Relaxed structures from a DFT study of As on Ga's site near the interface of Al2O3 on cation-terminated In0.5Ga0.5As(001)

They can include metastable forms and reference structures, such as a clean host or a free molecule. Learned potentials proposed many of the starting structures, and made any amorphous part.

A periodic cell (Al58As49Ga27H2In28O98, charge +1, net moment 1 μB), relaxed in r2SCAN:
262
Lattice="11.849 0 0 0 11.7451 0 0.4268 0.5867 31.418" pbc="T T T"
In 6.535 5.633 0.017
In 0.473 0.115 0.059
Ga 9.102 3.138 0.101
O 7.887 10.599 0.135
Ga 2.668 3.313 0.24
In 11.438 6.608 0.272
In 6.141 0.064 0.458
Ga 2.92 9.171 0.86
Ga 8.984 9.279 0.852
As 4.395 4.742 1.516
As 7.659 1.812 1.661
As 10.268 4.714 1.664
As 7.546 7.468 1.748
As 1.695 1.668 1.828
As 1.559 7.467 1.83
As 10.562 10.78 1.887
As 4.436 10.631 2.011
In 0.063 3.22 3.115
In 5.935 3.269 3.074
Ga 9.033 0.366 3.219
Ga 3.118 6.082 3.185
Ga 8.896 6.074 3.243
In 6.013 8.962 3.28
In 0.096 9.114 3.314
Ga 3.02 0.349 3.395
As 1.705 4.633 4.633
As 7.652 10.538 4.624
As 4.476 1.799 4.721
As 10.323 1.838 4.711
As 7.535 4.626 4.695
As 4.349 7.591 4.731
As 10.312 7.571 4.678
As 1.701 10.544 4.795
In 6.052 0.242 6.125
In 0.112 6.122 6.11
Ga 8.973 9.072 6.126
In 11.899 0.308 6.153
Ga 3.052 3.217 6.154
Ga 8.937 3.222 6.176
In 5.989 6.135 6.163
Ga 3.043 9.077 6.223
As 7.608 1.721 7.644
As 1.678 1.753 7.625
As 4.397 4.673 7.643
As 10.341 4.676 7.612
As 1.668 7.592 7.643
As 7.598 7.624 7.615
As 10.321 10.543 7.614
As 4.436 10.554 7.636
Ga 3.045 0.275 9.066
Ga 8.975 0.254 9.091
In 6.007 3.204 9.09
In 11.921 3.204 9.1
Ga 3.039 6.133 9.09
Ga 8.982 6.151 9.051
In 6.003 9.07 9.107
In 11.906 9.07 9.081
As 7.62 4.696 10.543
As 1.665 10.547 10.533
As 4.391 1.75 10.552
As 10.338 1.712 10.587
As 1.658 4.7 10.566
As 4.415 7.57 10.571
As 10.344 7.57 10.566
As 7.616 10.531 10.574
In 6.004 0.277 11.986
Ga 3.028 3.236 11.99
Ga 8.998 3.246 11.997
Ga 2.998 9.035 11.958
Ga 8.942 9.002 11.996
In 11.963 0.265 12.054
In 6.043 6.138 12.062
In 11.934 6.133 12.09
As 7.519 1.877 13.448
As 4.384 10.499 13.358
As 1.666 1.823 13.491
As 4.406 4.665 13.486
As 1.668 7.64 13.549
As 10.388 10.39 13.455
As 10.355 4.633 13.568
As 7.659 7.571 13.575
Ga 3.076 12.017 14.746
As 9.043 0.338 14.86
Ga 3.067 6.143 14.926
In 6.016 9.153 14.863
In 5.923 3.234 15.056
In 11.948 3.218 15.113
Ga 9.022 6.069 15.077
In 11.829 8.94 15.111
As 1.605 10.708 16.199
As 7.507 10.811 16.297
As 4.492 1.464 16.352
As 4.515 7.604 16.378
As 7.632 4.564 16.546
As 1.789 4.722 16.49
As 10.419 1.596 16.605
As 10.384 7.419 16.718
Ga 2.912 9.083 17.417
Ga 8.814 9.141 17.517
Ga 3.08 2.929 17.648
In 6.42 6.491 17.806
Ga 8.85 2.871 18.033
In 0.533 0.432 18.103
O 1.54 8.026 18.147
In 6.057 0.488 18.344
In 0.554 6.192 18.332
O 7.365 8.247 18.351
O 1.63 2.149 18.6
O 7.858 1.524 18.937
O 4.358 3.359 18.942
H 9.668 3.746 19.019
O 2.805 10.065 19.087
O 8.767 10.215 19.113
O 3.37 6.041 19.512
O 4.296 0.747 19.614
Al 1.358 8.994 19.595
O 5.743 10.328 19.645
O 0.744 4.645 19.784
Al 4.594 4.868 19.79
O 6.079 5.873 19.788
Al 7.233 9.354 19.752
O 11.504 9.359 19.809
O 11.701 11.781 20.006
Al 1.165 2.976 20.092
Al 10.214 10.68 20.142
Al 4.036 10.826 20.152
O 11.839 6.993 20.47
Al 4.383 2.28 20.605
Al 8.036 1.498 20.768
O 11.476 2.528 20.822
O 6.29 2.22 20.895
O 2.3 8.348 20.943
Al 3.122 6.835 21.004
O 9.597 0.516 21.119
O 2.622 2.959 21.098
O 7.213 8.251 21.174
Al 0.483 5.542 21.268
Al 11.027 8.366 21.331
O 4.779 4.051 21.374
Al 6.225 6.747 21.366
O 9.612 9.564 21.402
O 8.586 3.122 21.5
Al 11.445 0.887 21.676
O 3.219 10.64 21.802
Al 6.726 3.711 21.914
O 7.363 11.94 21.92
Al 10.314 3.315 21.951
O 2.15 5.687 22.001
O 4.578 6.952 21.985
O 4.325 1.217 22.186
O 10.979 4.937 22.239
O 1.28 0.95 22.4
O 6.951 5.462 22.353
Al 3.088 4.105 22.451
O 9.921 7.414 22.458
Al 8.518 8.577 22.488
O 0.364 9.082 22.507
Al 2.183 9.268 22.47
Al 6.005 1.098 22.625
Al 8.999 11.513 22.819
Al 2.896 12.117 22.839
O 10.88 11.459 23.041
O 11.034 2.322 23.24
O 6.54 2.71 23.359
Al 10.294 6.061 23.5
O 1.626 3.768 23.612
O 2.905 8.116 23.633
O 4.187 4.765 23.702
O 8.573 9.98 23.666
Al 1.081 2.077 23.811
Al 3.831 6.575 23.818
O 7.628 7.704 23.814
Al 11.83 10.24 23.819
O 8.852 1.192 23.95
Al 7.282 6.008 24.048
O 1.82 10.353 24.063
O 8.967 5.191 24.235
O 6.192 0.471 24.381
O 2.822 1.304 24.372
O 11.78 6.382 24.436
Al 7.346 1.795 24.614
Al 1.204 5.128 24.737
O 5.318 6.827 24.727
Al 10.334 1.687 24.903
Al 8.196 8.949 25.093
Al 2.428 8.998 25.099
O 12.113 1.463 25.239
Al 5.064 4.643 25.247
O 6.821 4.79 25.246
O 11.043 9.562 25.233
O 2.656 5.958 25.253
O 6.378 9.552 25.387
O 9.493 7.567 25.543
Al 8.559 4.152 25.709
Al 11.428 7.783 25.708
O 10.261 3.368 25.775
Al 3.717 1.464 25.898
Al 5.42 8.169 25.898
Al 6.099 11.229 25.858
O 4.657 3.022 25.969
O 7.851 2.533 26.078
O 1.269 8.327 26.213
O 3.753 8.766 26.216
O 9.766 0.504 26.269
O 1.058 4.314 26.313
O 4.591 11.8 26.544
O 8.612 9.704 26.692
Al 10.304 10.513 26.7
Al 0.76 1.054 26.848
O 4.557 5.36 26.902
Al 2.645 5.111 27.027
O 11.161 6.574 27.049
O 2.415 1.494 27.133
Al 11.438 3.672 27.091
Al 9.396 6.657 27.052
O 6.595 7.475 27.08
O 12.114 11.179 27.061
O 6.966 12.057 27.206
O 8.748 5.045 27.255
Al 8.479 1.279 27.371
Al 2.622 8.102 27.599
Al 4.883 3.664 27.742
O 11.566 2.075 27.871
O 1.938 6.459 27.984
Al 7.647 8.84 28.034
Al 5.622 6.334 28.126
O 3.13 3.815 28.214
O 10.836 9.454 28.21
Al 12.127 6.211 28.449
O 4.187 7.562 28.404
O 6.068 9.714 28.435
Al 5.433 12.101 28.36
O 4.936 2.09 28.471
O 8.83 2.665 28.543
O 6.292 4.615 28.475
O 8.88 7.467 28.464
Al 12.226 10.418 28.62
Al 8.038 4.22 28.722
O 11.765 4.5 28.688
O 1.975 9.528 28.689
Al 3.102 1.957 28.767
O 9.251 12.047 28.817
Al 10.567 1.419 29.228
O 3.728 11.904 29.154
Al 5.208 8.568 29.431
Al 10.004 8.476 29.461
O 8.448 9.502 29.522
O 6.203 7.117 29.745
O 11.448 7.188 29.68
O 11.761 11.777 29.719
Al 3.036 10.475 29.766
Al 8.091 11.16 29.792
O 6.534 12.025 29.835
O 1.735 2.138 29.922
Al 0.648 3.541 30.023
O 8.339 4.751 30.438
O 10.902 2.681 30.574
O 4.191 9.38 30.587
H 4.139 3.256 30.691
O 1.496 4.656 31.074
O 10.465 8.811 31.184
O 2.144 10.777 31.251

A periodic cell (Al58As49Ga27H2In28O98, charge +2), relaxed in r2SCAN:
262
Lattice="11.849 0 0 0 11.7451 0 0.4268 0.5867 31.418" pbc="T T T"
In 6.523 5.643 0.014
In 0.462 0.126 0.056
Ga 9.091 3.152 0.104
O 7.886 10.616 0.14
Ga 2.656 3.329 0.24
In 11.436 6.608 0.274
In 6.133 0.07 0.465
Ga 2.901 9.174 0.852
Ga 8.978 9.288 0.852
As 4.385 4.75 1.514
As 7.651 1.82 1.662
As 10.258 4.721 1.665
As 7.535 7.476 1.742
As 1.685 1.675 1.823
As 1.549 7.471 1.833
As 10.553 10.792 1.888
As 4.42 10.631 2.003
In 0.049 3.22 3.11
In 5.923 3.273 3.067
Ga 9.022 0.372 3.22
Ga 3.11 6.086 3.183
Ga 8.882 6.08 3.236
In 5.994 8.961 3.273
In 0.081 9.119 3.307
Ga 3.007 0.349 3.386
As 1.697 4.63 4.626
As 7.637 10.533 4.618
As 4.465 1.798 4.711
As 10.315 1.842 4.715
As 7.524 4.628 4.688
As 4.338 7.591 4.735
As 10.297 7.574 4.669
As 1.688 10.545 4.788
In 6.035 0.236 6.11
In 11.888 0.303 6.146
Ga 3.043 3.21 6.142
In 0.101 6.123 6.088
Ga 8.956 9.068 6.117
Ga 8.925 3.23 6.17
In 5.978 6.127 6.156
Ga 3.023 9.074 6.216
As 1.674 1.744 7.621
As 7.595 1.716 7.626
As 4.385 4.663 7.637
As 10.335 4.69 7.606
As 1.648 7.583 7.637
As 7.588 7.611 7.616
As 10.306 10.537 7.604
As 4.414 10.553 7.628
Ga 3.027 0.263 9.067
Ga 8.959 0.251 9.067
In 5.992 3.185 9.072
In 11.919 3.21 9.072
Ga 3.021 6.119 9.074
Ga 8.98 6.153 9.057
In 5.97 9.051 9.08
In 11.874 9.051 9.067
As 7.626 4.658 10.524
As 1.636 10.517 10.526
As 7.584 10.523 10.535
As 4.383 1.736 10.556
As 10.337 1.713 10.552
As 1.653 4.684 10.566
As 4.386 7.553 10.558
As 10.325 7.582 10.603
Ga 2.959 9.003 11.949
In 5.971 0.224 11.969
In 11.968 0.291 12.015
Ga 3.02 3.217 11.99
Ga 9.033 3.241 11.981
In 6.056 6.126 11.995
Ga 8.871 9.02 11.991
In 11.929 6.111 12.087
As 7.551 1.803 13.426
As 4.47 4.629 13.438
As 4.346 10.458 13.352
As 10.3 10.488 13.441
As 1.664 1.794 13.504
As 10.331 4.641 13.575
As 1.615 7.649 13.569
As 7.607 7.561 13.551
As 8.929 0.285 14.832
Ga 3.124 6.132 14.841
Ga 3.037 11.941 14.763
In 5.944 9.09 14.863
In 11.763 3.033 15.076
In 5.953 3.201 15.074
Ga 9.023 6.138 15.075
In 11.679 8.918 15.124
As 1.944 4.402 16.207
As 1.528 10.64 16.202
As 4.561 1.336 16.326
As 7.467 10.74 16.278
As 4.458 7.564 16.441
As 10.354 1.288 16.52
As 7.679 4.538 16.53
As 10.377 7.37 16.766
Ga 2.842 9.082 17.503
Ga 8.84 9.112 17.501
Ga 3.17 2.746 17.639
In 6.474 6.474 17.773
Ga 8.899 2.731 17.913
In 1.629 5.801 18.24
O 1.53 7.881 18.21
In 6.091 0.459 18.349
O 7.345 8.259 18.333
In 1.229 11.74 18.547
O 1.696 2.063 18.647
O 7.851 1.503 18.931
O 4.354 3.389 18.93
H 9.829 3.523 18.867
O 2.877 10.271 18.992
O 8.753 10.216 19.107
O 3.361 6.043 19.529
O 4.324 0.791 19.627
Al 7.243 9.361 19.738
O 5.768 10.353 19.655
O 0.81 4.668 19.798
Al 4.641 4.865 19.799
O 6.067 5.918 19.774
Al 0.919 8.389 19.75
O 11.304 9.301 19.806
Al 1.192 2.959 20.103
Al 10.176 10.732 20.141
O 11.765 11.719 20.114
Al 4.086 10.863 20.169
Al 4.412 2.302 20.638
O 11.906 7.121 20.684
Al 8.047 1.526 20.758
O 11.501 2.552 20.823
O 6.308 2.264 20.899
O 2.327 8.398 20.854
O 9.622 0.57 21.093
O 2.645 2.971 21.112
Al 3.152 6.889 21.057
O 7.215 8.279 21.175
Al 0.491 5.563 21.284
O 4.784 4.083 21.381
Al 6.252 6.765 21.362
O 8.6 3.157 21.485
Al 10.904 8.472 21.469
O 9.537 9.711 21.501
Al 11.457 0.912 21.711
O 3.245 10.67 21.793
Al 10.325 3.339 21.943
Al 6.778 3.728 21.932
O 7.378 11.964 21.905
O 2.174 5.71 21.988
O 4.612 6.981 21.973
O 4.348 1.229 22.203
O 10.951 4.986 22.208
O 1.299 0.978 22.416
O 6.965 5.486 22.356
Al 2.176 9.318 22.411
Al 3.094 4.125 22.464
O 9.84 7.475 22.494
Al 8.431 8.648 22.542
O 0.355 9.177 22.495
Al 6.028 1.111 22.642
Al 9.007 11.508 22.81
Al 2.911 12.132 22.867
O 10.878 11.51 23.078
O 11.048 2.354 23.232
O 6.559 2.728 23.368
Al 10.265 6.096 23.5
O 1.615 3.81 23.602
O 2.88 8.131 23.572
O 4.186 4.787 23.714
O 8.526 10.027 23.728
Al 1.097 2.11 23.824
O 7.584 7.741 23.845
O 8.858 1.216 23.929
Al 3.812 6.593 23.861
Al 11.856 10.313 23.851
O 1.852 10.397 24.042
Al 7.253 6.041 24.068
O 8.95 5.223 24.237
O 6.205 0.486 24.386
O 2.831 1.348 24.381
O 11.763 6.415 24.413
Al 7.363 1.805 24.623
Al 1.185 5.163 24.741
O 5.311 6.855 24.731
Al 10.335 1.701 24.894
Al 2.428 9.012 25.061
Al 8.174 8.975 25.137
O 12.116 1.478 25.236
O 2.637 6 25.244
O 11.041 9.596 25.228
Al 5.067 4.633 25.255
O 6.815 4.806 25.252
O 6.367 9.576 25.416
O 9.484 7.596 25.547
Al 8.561 4.172 25.708
Al 11.417 7.818 25.705
O 10.265 3.392 25.759
Al 3.713 1.48 25.918
Al 5.417 8.19 25.916
Al 6.095 11.253 25.87
O 4.661 3.028 25.979
O 7.857 2.553 26.082
O 1.265 8.354 26.178
O 3.743 8.784 26.182
O 9.758 0.525 26.261
O 1.057 4.337 26.308
O 4.583 11.815 26.551
O 8.61 9.726 26.721
Al 10.296 10.539 26.712
Al 0.751 1.077 26.855
O 4.547 5.372 26.892
Al 2.64 5.131 27.036
O 11.162 6.6 27.039
O 2.407 1.513 27.143
Al 11.432 3.696 27.088
Al 9.395 6.678 27.057
O 6.609 7.485 27.075
O 12.103 11.202 27.06
O 6.958 12.085 27.212
O 8.755 5.061 27.255
Al 8.477 1.295 27.373
Al 2.615 8.132 27.575
Al 4.878 3.679 27.752
O 11.554 2.1 27.867
O 1.934 6.49 27.97
Al 5.625 6.347 28.117
Al 7.649 8.852 28.056
O 3.124 3.836 28.217
O 10.837 9.468 28.211
Al 12.125 6.235 28.444
O 4.192 7.589 28.364
O 6.071 9.723 28.444
Al 5.429 12.123 28.374
O 4.926 2.109 28.482
O 8.839 2.68 28.546
O 6.294 4.629 28.463
O 8.882 7.48 28.474
Al 12.221 10.441 28.62
Al 8.039 4.234 28.722
O 11.765 4.524 28.682
O 1.973 9.551 28.668
Al 3.094 1.974 28.78
O 9.247 12.058 28.81
Al 10.55 1.448 29.226
O 3.724 11.921 29.162
Al 5.197 8.578 29.426
Al 10.009 8.491 29.47
O 8.452 9.515 29.539
O 6.185 7.123 29.739
O 11.449 7.205 29.68
O 11.752 11.802 29.713
Al 3.028 10.488 29.761
Al 8.091 11.175 29.798
O 6.533 12.041 29.839
O 1.723 2.159 29.924
Al 0.637 3.563 30.026
O 8.329 4.763 30.438
O 10.892 2.704 30.572
O 4.172 9.382 30.579
H 4.124 3.27 30.688
O 1.486 4.679 31.075
O 10.467 8.82 31.193
O 2.126 10.781 31.241

A periodic cell (Al58As49Ga27H2In28O98, charge +2), relaxed in r2SCAN:
262
Lattice="11.849 0 0 0 11.7451 0 0.4268 0.5867 31.418" pbc="T T T"
In 6.523 5.632 0.011
In 0.476 0.107 0.061
Ga 9.091 3.132 0.096
O 7.887 10.586 0.138
Ga 2.661 3.304 0.238
In 11.425 6.599 0.263
In 6.137 0.044 0.47
Ga 2.919 9.15 0.853
Ga 8.979 9.264 0.857
As 4.398 4.718 1.523
As 7.665 1.79 1.667
As 10.272 4.695 1.663
As 1.703 1.648 1.832
As 1.56 7.44 1.825
As 7.55 7.445 1.757
As 10.567 10.753 1.894
As 4.437 10.598 2.018
In 0.065 3.196 3.115
In 5.939 3.241 3.078
Ga 9.038 0.335 3.228
Ga 8.9 6.042 3.246
Ga 3.118 6.055 3.189
In 6.016 8.931 3.289
In 0.103 9.082 3.317
Ga 3.024 0.318 3.399
As 1.715 4.595 4.647
As 7.656 10.498 4.644
As 4.486 1.762 4.731
As 10.342 1.797 4.718
As 7.547 4.587 4.705
As 10.323 7.531 4.687
As 4.357 7.556 4.745
As 1.711 10.508 4.805
In 6.042 0.191 6.143
In 0.117 6.077 6.121
Ga 8.987 9.028 6.136
In 11.918 0.27 6.167
Ga 3.064 3.174 6.168
Ga 8.945 3.166 6.176
In 6.001 6.096 6.167
Ga 3.053 9.039 6.236
As 10.359 4.601 7.619
As 7.616 7.573 7.632
As 10.342 10.499 7.629
As 7.629 1.649 7.654
As 1.708 1.695 7.661
As 4.419 4.626 7.656
As 1.682 7.548 7.655
As 4.423 10.514 7.684
Ga 8.997 6.069 9.04
Ga 8.987 0.182 9.116
In 6.022 3.128 9.078
In 11.936 3.133 9.119
Ga 3.055 6.085 9.092
In 6.027 9.035 9.115
In 11.935 9.035 9.09
Ga 3.04 0.225 9.151
As 7.651 4.592 10.54
As 10.387 7.479 10.528
As 10.354 1.639 10.633
As 4.455 1.686 10.612
As 1.688 4.631 10.568
As 4.428 7.534 10.569
As 7.656 10.449 10.622
As 1.615 10.507 10.649
Ga 3.034 3.159 11.997
Ga 9.076 3.215 12.028
In 6.021 6.014 11.993
Ga 8.955 8.814 11.969
Ga 3.046 9.006 11.982
In 6.11 0.244 12.062
In 11.991 6.097 12.072
In 11.864 11.946 12.222
As 4.448 10.477 13.392
As 1.703 1.747 13.542
As 4.387 4.626 13.481
As 7.673 7.361 13.514
As 1.739 7.584 13.547
As 7.637 1.868 13.562
As 10.423 4.619 13.569
As 10.247 10.125 13.599
In 6.137 9.055 14.75
Ga 3.122 11.947 14.815
Ga 3.148 6.142 14.943
In 5.943 3.271 15.039
In 12.027 3.238 15.094
Ga 9.059 5.986 15.099
In 11.887 8.768 15.134
As 8.52 10.396 15.359
As 8.311 0.991 15.787
As 1.562 10.678 16.192
As 4.587 1.438 16.387
As 4.576 7.668 16.373
As 1.885 4.697 16.485
As 7.632 4.582 16.588
As 10.455 1.794 16.697
As 10.455 7.272 16.77
Ga 2.93 9.11 17.408
Ga 8.987 9.108 17.507
Ga 3.113 2.894 17.662
In 6.465 6.562 17.797
In 0.548 0.429 18.108
O 1.585 8.013 18.132
Ga 8.939 3.062 18.171
O 7.38 8.392 18.219
In 0.665 6.15 18.321
In 5.977 0.874 18.629
O 1.62 2.171 18.598
O 7.948 1.612 18.97
O 4.387 3.347 18.952
O 8.805 10.313 18.978
O 2.813 10.069 19.077
H 9.567 4.022 19.206
O 3.348 6.018 19.514
Al 1.359 8.973 19.579
O 5.777 10.504 19.617
O 4.128 0.811 19.679
Al 7.244 9.464 19.664
O 0.731 4.659 19.801
Al 4.609 4.878 19.778
O 6.072 5.919 19.758
O 11.512 9.393 19.756
O 11.709 11.818 20.009
Al 1.144 2.99 20.099
Al 10.226 10.724 20.1
Al 4.011 10.858 20.149
O 11.876 7.039 20.454
Al 4.304 2.315 20.689
Al 8.066 1.519 20.803
O 6.258 2.187 20.822
O 11.451 2.554 20.821
O 2.32 8.361 20.927
Al 3.123 6.84 21
O 9.599 0.528 21.12
O 2.597 3.006 21.12
O 7.198 8.31 21.076
Al 0.467 5.581 21.272
Al 6.229 6.792 21.341
Al 11.025 8.398 21.292
O 9.584 9.573 21.303
O 4.794 4.056 21.369
O 8.563 3.139 21.522
Al 11.439 0.917 21.689
O 3.223 10.652 21.801
Al 6.7 3.723 21.893
O 7.364 11.958 21.92
Al 10.302 3.352 21.966
O 2.137 5.715 22.008
O 4.581 6.969 21.967
O 4.307 1.23 22.231
O 10.961 4.977 22.236
O 6.941 5.481 22.315
O 1.277 0.976 22.403
O 9.921 7.454 22.423
Al 8.505 8.604 22.424
Al 3.044 4.145 22.48
O 0.362 9.12 22.47
Al 2.185 9.279 22.451
Al 5.988 1.069 22.648
Al 9.002 11.537 22.823
Al 2.872 12.102 22.874
O 10.875 11.472 23.033
O 11.026 2.338 23.236
O 6.523 2.696 23.318
Al 10.272 6.114 23.5
O 1.604 3.794 23.623
O 2.9 8.135 23.622
O 8.582 9.986 23.619
O 4.18 4.784 23.695
O 7.615 7.721 23.743
Al 1.079 2.096 23.824
Al 3.827 6.598 23.824
Al 11.831 10.256 23.803
O 8.847 1.213 23.943
Al 7.258 6.027 24.018
O 1.827 10.382 24.04
O 8.951 5.213 24.212
O 6.199 0.474 24.388
O 2.802 1.317 24.391
O 11.773 6.416 24.422
Al 7.338 1.816 24.603
Al 1.186 5.159 24.746
O 5.326 6.851 24.709
Al 10.324 1.709 24.91
Al 2.432 9.023 25.089
Al 8.195 8.958 25.052
O 12.101 1.483 25.242
Al 5.056 4.64 25.241
O 6.808 4.792 25.207
O 2.649 5.979 25.246
O 11.043 9.577 25.214
O 6.384 9.561 25.364
O 9.483 7.571 25.498
Al 8.549 4.173 25.692
Al 11.432 7.806 25.697
O 10.254 3.391 25.769
Al 3.712 1.468 25.911
Al 5.423 8.185 25.891
Al 6.104 11.233 25.869
O 4.655 3.024 25.963
O 7.845 2.551 26.064
O 1.271 8.351 26.198
O 3.756 8.783 26.202
O 9.757 0.519 26.264
O 1.048 4.336 26.315
O 4.589 11.802 26.543
O 8.613 9.71 26.657
Al 10.3 10.527 26.689
Al 0.756 1.067 26.849
O 4.553 5.367 26.886
Al 2.642 5.124 27.028
O 11.153 6.599 27.032
Al 9.386 6.675 27.025
O 12.109 11.19 27.049
O 2.41 1.501 27.141
Al 11.429 3.684 27.093
O 6.597 7.482 27.064
O 8.732 5.067 27.236
O 6.965 12.07 27.211
Al 8.474 1.298 27.371
Al 2.622 8.116 27.588
Al 4.88 3.671 27.74
O 11.561 2.087 27.869
O 1.932 6.477 27.972
Al 7.648 8.856 28.011
Al 5.622 6.344 28.114
O 3.128 3.827 28.211
O 10.832 9.464 28.195
Al 12.119 6.226 28.434
O 8.878 7.484 28.439
O 4.189 7.57 28.384
O 6.061 9.722 28.408
Al 5.432 12.107 28.368
O 4.931 2.097 28.467
O 8.82 2.687 28.527
O 6.286 4.627 28.465
Al 12.227 10.423 28.606
Al 8.032 4.238 28.712
O 11.758 4.515 28.687
O 1.977 9.539 28.676
Al 3.099 1.965 28.775
O 9.25 12.066 28.82
Al 10.578 1.418 29.23
O 3.727 11.913 29.161
Al 9.999 8.485 29.447
Al 5.21 8.576 29.415
O 8.445 9.516 29.498
O 6.201 7.124 29.735
O 11.444 7.2 29.667
O 11.768 11.777 29.713
Al 3.035 10.479 29.765
Al 8.095 11.17 29.794
O 6.532 12.025 29.841
O 1.727 2.145 29.923
Al 0.64 3.549 30.024
O 8.332 4.754 30.435
O 10.896 2.683 30.569
O 4.192 9.381 30.576
H 4.13 3.251 30.684
O 1.491 4.654 31.082
O 10.448 8.802 31.176
O 2.143 10.765 31.253
